Within PBEsol, C14 Laves phase Au2K (P6_3/mmc) (at the r2SCAN equilibrium geometry) is found to have an average carrier speed at the Fermi level of 9.26 ×10⁵ m/s.
Within r²SCAN+rVV10, an O atom (in C5MoO5; bonded to C; one of 5 alike) of reacted Mo(CO)6 (split into C5MoO5 (on Al and Ni) and CO (on Ni)) on bare NiAl(110) surface (surface coverage 1.08 nm⁻²) (remark: other products may be lower) is found to have an interatomic distance between bonded O and C atoms of 1.15 angstrom and a height above the topmost non-hydrogen atom of the adsorbate-free surface of 3.2 angstrom.
InP (F-43m) ([111] tensile deformation with full transverse and shear relaxation) was studied in PBEsol, where its true axial stress σt under 1% tensile strain equals 1.06 GPa, its true axial stress σt under 2.5% tensile strain equals 2.65 GPa, its true axial stress σt under 5% tensile strain equals 5.20 GPa, its true axial stress σt under 7.5% tensile strain equals 7.56 GPa, its true axial stress σt under 10% tensile strain equals 9.62 GPa and its true axial stress σt under 12.5% tensile strain equals 11.2 GPa.
Within r²SCAN+rVV10, the reaction NH3(g) → NH2* + H* (dissociative adsorption) at facing atoms of two dimer rows (bare Si and bare Si) on clean silicon (001) surface with the 2×1 reconstruction (in-plane supercell area of 2.36 nm²) (remark: this method missed its lab check on barriers; the path was followed in a higher electronic state) is found to have an activation energy from the adsorbed state of 1.24 eV, an ETS relative to the separated reactants of -0.42 eV and a reverse activation energy of 1.81 eV.
Within r²SCAN on r²SCAN+rVV10 geometries, a surface O atom (bonded to Ga, and to Hf of the adsorbate; 0.3 Å below the adsorbate-free surface's top heavy atom) beside the adsorbed product of the step O-H* + Hf(NMe2)4 → O-Hf(NMe2)3* + HNMe2 on amorphous InGaZnO4 with 6.9 OH per nm² (coverage 0.86 per nm²) (remark: one small patch, and a learned potential made the glass; the surface is metastable, as it has a lower form; the product may have lower forms) is found to have a Bader charge on O in the ground state of -1.24 e and a Bader charge on O in the core-hole state, including the charge of the hole of -0.73 e.
CH3C(CH3)N adsorbed on N/Ti-terminated TiN(100) was studied in RPBE//rev-vdW-DF2 (remark: the same calculation in rev-vdW-DF2 missed its lab check), where its energy of formation from CH4(g), NH3(g) and H2(g) equals 3.39 eV.
the decomposition of surface-bound SiCl3OH to surface-bound SiCl3 and OH on silicon-terminated tetragonal WSi2(112) was studied in harmonic transition-state theory on rev-vdW-DF2 (remark: this method missed its lab check on barriers; the saddle is mainly another motion than the bond's breaking), where its base-10 logarithm of the forward reaction rate constant in s⁻¹ at 200 °C equals 5.4, its base-10 logarithm of the forward reaction rate constant in s⁻¹ at 300 °C equals 6.5, its base-10 logarithm of the forward reaction rate constant in s⁻¹ at 400 °C equals 7.4, its base-10 logarithm of the per-site reverse rate constant in s⁻¹ at 300 °C and unit coverages equals -3.1 and its base-10 logarithm of the reactive sticking coefficient at 300 °C equals -6.0.
An In atom (bonded to 6 O; to 5 O without the defect; 2.64 Å from the defect) at interstitial H (charge -1; as a hydroxyl; nearest metals Zn at 2.5 Å, In at 2.6 Å, In at 2.6 Å, Zn at 2.9 Å and Ga at 3.0 Å) in amorphous In-Ga-Zn-O (In:Ga:Zn = 2:2:1) was studied in r2SCAN (remark: such values missed their lab check, which had only other elements; a learned potential made the glass; metals trap two of the electrons, and in HSE06 such forms are almost never as stable as charge +1; includes a lasting rearrangement of the glass), where its ¹¹⁵In quadrupolar coupling constant C_Q equals -121 MHz and its electric field gradient asymmetry parameter equals 0.73.
Within rev-vdW-DF2//r²SCAN+rVV10, (dimethylamino)trimethylsilane adsorbed on bare Pt(111) (1.07 nm² cell) (remark: this method missed its lab check on desorption; its electronic state is in doubt) is found to have a molecular E_ads, negative for exothermic adsorption of -1.20 eV.
Within RPBE ΔSCF on r²SCAN+rVV10 geometries, a surface Ru atom (bonded to O and 9 Ru, and to 2 Si of the adsorbate; 1.2 Å below the adsorbate-free surface's top heavy atom) beside reacted Si2H6 (split into 2 × SiH2 (on O and Ru) and 2 × H (on Ru)) on Ru(0001)-p(2×2)-O (θ = 1/4, hcp sites) (surface coverage 0.99 nm⁻²) (remark: its lab check passed, but had no case like this; other products may be lower) is found to have a Ru 3d5/2 BE (vs. EF, one-point calibration to experiment) of 279.93 eV and a Ru 3d5/2 relative binding energy (substrate line set to zero) of -0.07 eV.
wurtzite-structure Al0.75Sc0.25N with 8.33% of its cation sites occupied by Ga ((0001) monodomain film, in-plane biaxial strain +2%, a single quasi-random Al32Sc12Ga4N48 configuration) was studied in LDA (remark: not checked against measurements), where its piezoelectric stress constant e33 equals 3.05 C/m2, its piezoelectric stress constant e31 equals -0.71 C/m2, its piezoelectric stress constant e15 equals -0.18 C/m2 and its piezoelectric modulus e31,f of a laterally clamped film equals -2.84 C/m2.
the gas-phase electron-impact dissociative ionization e + Ru(C2H4)(CO) → Ru(C2H4)⁺ + CO + 2e was studied in B2GP-PLYP-D3(BJ)//ωB97X-D3(BJ) (remark: not checked against measurements; a ground state's spin is unsure), where its thermodynamic threshold (T = 0 K) equals 9.15 eV.